First-principles data

[SnCl$_{2}$(H$_{2}$O)$_{4}$]2+ in water, octahedral coordination, spin singlet
functional: ωB97M-V/SMD//B3LYP-D4 with no outer waters
intrinsic atomic orbital charge on Sn: 1.76 e
mean intrinsic atomic orbital charge per Cl ligand: -0.39 e
mean intrinsic atomic orbital charge per water ligand: 0.25 e
intrinsic atomic orbital charge on the most positive H: 0.467 e